Formula  Space group  System  Method  Remark  Work function [eV]
Mn1 Ta2 W1(110) slab  No. 225  4.4 Å thick film  DFT (PBEsol)  -  4.57
Ba1 Ga2 Pt1(11-20) slab  No. 166  4.3 Å thick film  DFT (PBEsol)  -  2.77
Hf5 N6 Y1(010) slab  No. 12  14.5 Å thick film  DFT (PBEsol)  -  3.35
SrMg2Pt  Cmcm  (001) surface, 12.2 Å film  vdW-DF-C09  -  2.68
Ir2 Mg1 Zn6(11-20) slab  No. 166  3.6 Å thick film  DFT (r2SCAN)  -  4.03
Ir1 Si1 Y1(010) slab  No. 62  4.2 Å thick film  TASK  -  1.91
Au2GeBi2  P-1  (001) surface, 9.0 Å film  HSE12s  doubtful  4.02
Al1 Cu1 Ir1 Ti1(110) slab  No. 216  4.3 Å thick film  hybrid DFT (HSE06)  -  4.30
Ni3 V1  -  (10-10) surface slab, roughly 8 Å in thickness, outermost Ni sites occupied by Co  BEEF-vdW  doubtful  4.93
Nb3 Ti3 Zr1  -  (001) surface slab, slab thickness of about 15 Å, indexed in the ordered cell, Zr atoms nearest the surface replaced with Sc  HSE12s  -  3.14
Hf3Zn2In  P4/mmm  (110) surface, 8.5 Å film  HSEsol  -  3.99
Mo2 Nb3 W3(010) slab  No. 71  9.0 Å thick film  HSE12  -  4.71
C2 Ge1 S1 Zr4(11-20) slab  No. 187  8.4 Å thick film  DFT (r2SCAN)  -  3.20
Al1 Au4(001) slab  No. 198  6.9 Å thick film  hybrid DFT (HSE06)  -  4.81
Co4 Mn1 Ni4  -  (100) surface slab, slab thickness of about 11 Å, surface indexed in the ordered cell  hybrid DFT (HSE06)  doubtful  3.96
Ge1 Ru1 Ta1(11-20) slab  No. 187  10.6 Å thick film  WC  -  4.62
Ru2 Y3 Zn1(110) slab  No. 123  9.6 Å thick film  hybrid DFT (HSE06)  -  3.55
Co1 Ni2 Ru1(10-10) slab  No. 166  5.1 Å thick film  hybrid DFT (HSE06)  doubtful  4.38
Zr2Ta3Ge4  P21/c  (010) surface, 6.9 Å film  DFT (PBEsol)  -  3.74
Mo4 Nb1 S1 Se9  -  2D sheet  MGGAC  doubtful  5.89
Pt1 Se4 Y5(100) slab  No. 139  8.0 Å thick film  DFT (PBEsol)  -  3.23
Ni2 Se2 Tl1(101) slab  No. 139  11.0 Å thick film  rVV10  -  4.94
Pd5Zn  P-62m  (10-10) surface, 8.2 Å film  DFT (r2SCAN)  -  4.61
Cu2 Si2 Yb1  -  (100) surface slab, roughly 8 Å in thickness, outermost Cu sites occupied by Ag  SOGGA  -  4.29